First-principles data

six-coordinate site of α-AlF3(01-12), reaction AlBr* + F* + SiBr4(g) → AlBr2* + SiFBr3(g) at a top Al atom (originally bonded to 6 F), A = 1.92 nm² per surface cell by rev-vdW-DF2//r2SCAN+rVV10 (remark: not checked against measurements; a state may be metastable) -> ΔE of ligand uptake 0.42 eV
F-terminated m-ZrO2(-111) (18.0 F nm⁻²), reaction Zr* + F* + CH3SH(g) → Zr(SCH3)* + HF(g) at a top Zr atom (originally bonded to 6 F; already out on the surface, 6.4 Å from its lattice site), rebuilt surface geometry, in-plane cell area 1.33 nm² by HSE06-D3(BJ)//r2SCAN+rVV10 (remark: not checked against measurements; the surface has many rebuilt forms, and lower ones may exist; the surface is metastable, as it has a lower form) -> ΔE of ligand uptake 0.57 eV
HfF4(100) with a single extra HfF4 formula unit, reaction Hf(CO)* + CO(g) → Hf(CO)2* at the added Hf atom (originally bonded to 6 F), A = 1.52 nm² per surface cell by r2SCAN+rVV10 (remark: not checked against measurements) -> ΔE of ligand uptake -0.50 eV
non-crystalline ZrF4, reaction ZrH2* + F* + H2(g) → ZrH3* + HF(g) at a top Zr atom (originally bonded to 6 F), A = 1.39 nm² per surface cell by RPBE//r2SCAN+rVV10 (remark: not checked against measurements; one site of one small amorphous model) -> ΔE of ligand uptake 1.48 eV
GaF3(01-12) (6-fold coordinated site), reaction Ga(NMe2)2* + F* + HNMe2(g) → Ga(NMe2)3* + HF(g) at a top Ga atom (originally bonded to 6 F), A = 2.01 nm² per surface cell by r2SCAN+rVV10 (remark: not checked against measurements; a state may be metastable) -> ΔE of ligand uptake 0.22 eV